Calculations on Ba2PbHfO6 (Fm-3m) (on the lattice of Ba2PbTiO6) with MACE-MPA-0 (machine-learned potential) (remark: without LO-TO splitting) yield a top optical phonon of 789 cm⁻¹.
Calculations on SnTaS4 (#187) with rev-vdW-DF2 yield a density of states within about 0.2 eV of the Fermi level of 0.549 states/eV per atom.
With LDA, we obtain for a freestanding sheet of ordered Sn0.5Ge0.5Sb2Te4 (+2% biaxial strain in its plane) a hole mass (harmonic mean over directions) of 0.375 m_e, an energy relative to the unstrained cell of 6.269 meV/atom and a mean in-plane stress, positive in tension of 2.147 N/m.
Calculations on Zn2Cd (#191) with revPBE yield a bulk modulus of 62 GPa.
Calculations on GaYO3 (P3m1) with PBEsol (remark: doubtful) yield a hole mass (harmonic mean over directions) of 1.348 m_e.
Calculations on Cd4HfSnO8 (P2/m) (-0.5% biaxial strain in the (010) plane) with PBE yield a longest distance from Cd to its first shell of neighbours of 2.650 Å and a strain normal to the (010) plane of 0.328 %.
With PBEsol, we obtain for Li2InAlS4 (I-4) a hole mass (harmonic mean over directions) of 0.703 m_e.
Calculations on Ti2Si3C5 (#160) (+2.4% biaxial strain in the (0001) plane, other dimensions held) with rSCAN yield a hole mass (harmonic mean over directions) of 2.113 m_e.